Calculated properties

SOGGA gives IrPt$_3$ (space group No. 139) a density of states within about 0.2 eV of the Fermi energy of 1.527 states/eV per atom, an avg. Fermi velocity v$_F$ of 3.633 10⁵ m/s, a direction-averaged Drude plasma frequency of 7.001 eV, an ab-plane unscreened plasma frequency of 7.459 eV, a c-axis Drude plasma frequency of 5.981 eV and a bulk resistivity × MFP, directional mean of 4.495 10⁻¹⁶ Ω m².